Simulation summary

ReVBr3Cl3 [P3]; r2SCAN+U; total magnetic moment per atom: 0.00 μB/atom
CsMo3Te3 [P63/m]; r2SCAN+rVV10; total magnetic moment per atom: 0.00 μB/atom
TlCo2SbO6 [Cmcm]; r2SCAN; total magnetic moment per atom: 0.00 μB/atom
LiFe2Pd4Cu intermetallic [R-3m]; r2SCAN; total magnetic moment per atom: 0.97 μB/atom
MgCdC (magnesium cadmium carbide) [F-43m]; r2SCAN; total magnetic moment per atom: 0.00 μB/atom
Ba3Bi2Te2S4 [R-3m]; r2SCAN+rVV10; total magnetic moment per atom: 0.00 μB/atom
Y2Pt2Pb intermetallic [P4/mbm]; PBE; total magnetic moment per atom: 0.00 μB/atom
Mg5NiMnO8 (magnesium nickel manganese oxide) [Immm]; r2SCAN+U; total magnetic moment per atom: 0.33 μB/atom
MnSO4 (manganese sulfate) [C2221]; r2SCAN+U; total magnetic moment per atom: 0.00 μB/atom
B2 NiSi [Pm-3m]; r2SCAN; total magnetic moment per atom: 0.00 μB/atom
CaPbTi2O6 (calcium lead titanium oxide) [I4mm]; r2SCAN; total magnetic moment per atom: 0.00 μB/atom
LiSnS2 (lithium tin sulfide) [R-3m]; r2SCAN; total magnetic moment per atom: 0.00 μB/atom